Simulation summary

compound; space group; case; functional; calculated direct band gap [eV]
Y3BiO4Se2; Amm2; +0.5% biaxial strain in the (010) plane; LDA; 1.949